Computed values

Calculations on V_{S}[0] in a sheet of HfS2 (36-atom host supercell, Hf-rich regime) with PET-OMat-S (machine-learned potential) yield a formation energy E_f of -0.14 eV.
With optB88-vdW, we obtain for Al_{Ga}[0] in ordered LiGa0.5Al0.5Ge (R3m, rhombohedral) (vs. pure elements, 24 atoms/cell) (remark: doubtful: it includes the strain energy of another functional's geometry) a formation energy E_f of -0.24 eV.
Calculations on a neutral H interstitial in InAs (P3m1) (under +2% of biaxial strain in the (0001) plane, 36-atom cell, In-rich) with rVV10 (remark: doubtful: it includes the strain energy of another functional's geometry) yield a formation energy E_f of 1.24 eV.
With optB88-vdW, we obtain for V_{Te}[0] (site 1 of 4) in ordered Sn0.2Ge0.8Se0.2Te0.8 (Cm, monoclinic) (vs. pure elements, 30 atoms/cell) (remark: doubtful: it includes the strain energy of another functional's geometry) a formation energy E_f of 2.36 eV.
With PET-OMat-S (machine-learned potential), we obtain for Ge_{i}[0] in phenacite-type Ge3N4 (28-atom host supercell, Ge-rich regime) a formation energy E_f of 4.30 eV.
Calculations on Li_{i}[0] in SnC (P63mc, hexagonal) (48-atom host supercell, Sn-rich regime) with PET-MAD-S 1.6+D3(BJ) (machine-learned potential) yield a formation energy E_f of -0.46 eV.
With r²SCAN+rVV10, we obtain for Se_{i}[0] in ordered PtSe1.5Te0.5 (P-3m1, trigonal) (vs. pure elements, 36 atoms/cell) (remark: doubtful: it includes the strain energy of another functional's geometry) a formation energy E_f of 2.79 eV.
Calculations on a neutral Ge vacancy (9-fold site) in SrSc2HfGe2 (I4mm) (30-atom cell, from the pure elements) with r²SCAN (remark: doubtful: it includes the strain energy of another functional's geometry) yield a formation energy E_f of 2.76 eV.